Computed values

Task: estimate the HSE06 ΔSCF on r2SCAN geometries result for a Zn atom (neighbours O at 1.93, 1.95 and 1.98 Å; H at 1.65 Å; nearest metal Zn at 2.77 Å; 1.65 Å from the defect) at interstitial H (charge -1; as H on metal; nearest metals Zn at 1.7 Å, In at 2.0 Å, Zn at 2.7 Å, In at 2.8 Å and Zn at 2.9 Å) in amorphous indium-zinc oxide (1:2 In:Zn) (remark: not checked against measurements; a learned potential made the glass; usually not the lowest form at this charge; includes a lasting rearrangement of the glass; without the cell's charged background, about 0.2 eV higher per unit of positive charge).
Answer: Zn 2p core-level shift (CLS) from the mean Zn binding energy in the pristine film -0.03 eV